Simulation summary

Within r2SCAN, Be1 Hg1 Mg2 Te6 Zn2 (C2, monoclinic) (sheared by +2.25% between the [100] and [010] axes) is found to have a strain-induced change in total energy of 1.193 meV/atom and a shear component of the stress tensor of 0.563 GPa.

Within PBEsol, Ga3 In1 N4 (P4̄m2, tetragonal) (uniaxially strained by +2.25% along [100], zero transverse strain) is found to have a strain-induced change in total energy of 5.383 meV/atom and a σ (uniaxial, tension positive) of 6.796 GPa.

Within r²SCAN+D3(BJ)-ATM, TiPt2S2Se4 (P3m1) (-1.5% biaxial strain in the (0001) plane, other dimensions held) is found to have a strain-induced change in total energy of 6.010 meV/atom and an average in-plane stress (tensile positive) of -3.135 GPa.

Br3 Cs1 Pd1 (C2/m, monoclinic) ((100) biaxial strain, ε = +1.5%) was studied in r²SCAN+D3(BJ)-ATM, where its strain-induced change in total energy equals 0.776 meV/atom and its average in-plane stress (tensile positive) equals 0.229 GPa.

Within PET-OMAD-S (machine-learned potential), 2H-AlN ((112̄0) biaxial strain, ε = -0.8%) is found to have a strain-induced change in total energy of 1.727 meV/atom and an average in-plane stress (tensile positive) of -3.214 GPa.

Hf1 Ni1 P1 (P6̄m2, hexagonal) ((0001) in-plane biaxial strain of +2.4%, no out-of-plane cell relaxation) was studied in PET-OMAD-S (machine-learned potential), where its strain-induced change in total energy equals 22.49 meV/atom and its average in-plane stress (tensile positive) equals 10.30 GPa.

Within PBEsol, LT-TiPtGe ((110) biaxial strain, ε = -3%) is found to have a strain-induced change in total energy of 31.14 meV/atom and an average in-plane stress (tensile positive) of -9.860 GPa.

P1 Sb1 Si1 Zn1 (Cc, monoclinic) ((001) biaxial strain, ε = -1.5%) was studied in r2SCAN, where its strain-induced change in total energy equals 3.789 meV/atom and its average in-plane stress (tensile positive) equals -1.817 GPa.

Within r²SCAN+D3(BJ), H2 N1 Na1 (P4̄2₁m, tetragonal) ((001) biaxial strain, ε = -0.5%) is found to have a strain-induced change in total energy of 0.094 meV/atom and an average in-plane stress (tensile positive) of -0.323 GPa.

Ca1 Se1 Te3 Zn3 (R3m, rhombohedral) ((0001) in-plane biaxial strain of +1.6%, no out-of-plane cell relaxation) was studied in PBEsol, where its strain-induced change in total energy equals 4.644 meV/atom and its average in-plane stress (tensile positive) equals 1.521 GPa.

Within LDA, S2 Se4 Sn2 Zr1 (P3m1, trigonal) (uniaxially strained by +2.4% along [0001], zero transverse strain) is found to have a strain-induced change in total energy of 0.978 meV/atom and a σ (uniaxial, tension positive) of 0.740 GPa.

Al1 Nb1 O4 (Cmmm, orthorhombic) (+3% strain applied along the [100] axis) was studied in MACE-MPA-0+D3(BJ) (machine-learned potential), where its strain-induced change in total energy equals 13.75 meV/atom and its σ (uniaxial, tension positive) equals 13.77 GPa.

As4 Be1 Ge2 Zn1 (I4̄, tetragonal) (sheared by +6.75% between the [100] and [001] axes) was studied in PET-MAD-S 1.6+D3(BJ) (machine-learned potential), where its strain-induced change in total energy equals 17.51 meV/atom and its shear component of the stress tensor equals 3.970 GPa.

Within MS-B86bl, Li1 Pb1 Rh1 Ti1 (F4̄3m, cubic) (+1% strain applied along the [001] axis) is found to have a strain-induced change in total energy of 0.437 meV/atom and a σ (uniaxial, tension positive) of 0.802 GPa.

Within CHGNet 0.3.0 (machine-learned potential), Gd2BiO2 (I4/mmm) (-1% biaxial strain in the (001) plane) is found to have a strain-induced change in total energy of 2.211 meV/atom and an average in-plane stress (tensile positive) of -1.757 GPa.

Within AM05, Mg2CuAlSe4 (I-42m) (+3% biaxial strain in the (100) plane, other dimensions held) is found to have a strain-induced change in total energy of 14.97 meV/atom and an average in-plane stress (tensile positive) of 3.200 GPa.

Within optB86b-vdW, Mo1 N2 (P6₃/mmc, hexagonal) (+1.6% strain applied along the [11̄00] axis) is found to have a strain-induced change in total energy of 3.130 meV/atom and a σ (uniaxial, tension positive) of 6.992 GPa.

Ca3 O4 Sr1 (Pm3̄m, cubic) ((001) biaxial strain, ε = +3%) was studied in vdW-DF-C09, where its strain-induced change in total energy equals 18.13 meV/atom and its average in-plane stress (tensile positive) equals 6.132 GPa.

Zn6Te5S (Cm) (+2% biaxial strain in the (001) plane, other dimensions held) was studied in PET-MAD-S 1.6+D3(BJ) (machine-learned potential), where its strain-induced change in total energy equals 6.895 meV/atom and its average in-plane stress (tensile positive) equals 2.008 GPa.

Hg4 S1 Se3 (Amm2, orthorhombic) (-3% strain applied along the [010] axis) was studied in MACE-MPA-0 (machine-learned potential), where its strain-induced change in total energy equals 2.411 meV/atom and its σ (uniaxial, tension positive) equals -0.828 GPa.

Cd1 Mg2 O4 Zn1 (R3m, rhombohedral) (+3% strain applied along the [0001] axis) was studied in r2SCAN, where its strain-induced change in total energy equals 7.786 meV/atom and its σ (uniaxial, tension positive) equals 8.322 GPa.

Within r2SCAN, vacancy-ordered double perovskite Rb₂SnBr₆ ((001) in-plane biaxial strain of +2.25%, no out-of-plane cell relaxation) is found to have a strain-induced change in total energy of 2.616 meV/atom and an average in-plane stress (tensile positive) of 0.555 GPa.

CaTlSbBr2Cl4 (C2) (+1.5% uniaxial strain along [001]) was studied in PBEsol, where its strain-induced change in total energy equals 0.205 meV/atom and its σ (uniaxial, tension positive) equals 0.132 GPa.

Within N12, BaAu2P4 (Fddd) (-1% biaxial strain in the (010) plane) is found to have a strain-induced change in total energy of 0.829 meV/atom and an average in-plane stress (tensile positive) of -0.519 GPa.

Within r2SCAN, Cu1 In1 Te2 (I4̄2d, tetragonal) ((110) biaxial strain, ε = -0.5%) is found to have a strain-induced change in total energy of 0.434 meV/atom and an average in-plane stress (tensile positive) of -0.460 GPa.

trigonal LiNbO₃ ((0001) in-plane biaxial strain of +1%, no out-of-plane cell relaxation) was studied in PBEsol, where its strain-induced change in total energy equals 1.282 meV/atom and its average in-plane stress (tensile positive) equals 2.496 GPa.

At1 H2 Na3 (I4/mmm, tetragonal) ((001) biaxial strain, ε = +1%) was studied in rev-vdW-DF2, where its strain-induced change in total energy equals 0.736 meV/atom and its average in-plane stress (tensile positive) equals 0.516 GPa.

BaTeSe2 (P4mm) (+2% biaxial strain in the (001) plane, other dimensions held) was studied in LAK, where its strain-induced change in total energy equals 10.60 meV/atom and its average in-plane stress (tensile positive) equals 2.466 GPa.

Within AM05, Nb1 O4 Sc1 (Cmc2₁, orthorhombic) ((001) in-plane biaxial strain of +2.4%, no out-of-plane cell relaxation) is found to have a strain-induced change in total energy of 14.12 meV/atom and an average in-plane stress (tensile positive) of 7.003 GPa.

Pt2 S7 Sn2 Te1 (Cm, monoclinic) (sheared by +5.4% between the [001] and [010] axes) was studied in r2SCAN, where its strain-induced change in total energy equals 4.823 meV/atom and its shear component of the stress tensor equals 1.224 GPa.

Within PET-MAD-S 1.6 (machine-learned potential), Pb2 Se1 Te1 (Pmm2, orthorhombic) (+2.4% strain applied along the [010] axis) is found to have a strain-induced change in total energy of 4.966 meV/atom and a σ (uniaxial, tension positive) of 1.955 GPa.

Within PBEsol+D3(BJ), Hg4 Mg1 S4 Se1 (R3m, rhombohedral) ((0001) in-plane biaxial strain of +1.6%, no out-of-plane cell relaxation) is found to have a strain-induced change in total energy of 5.605 meV/atom and an average in-plane stress (tensile positive) of 2.181 GPa.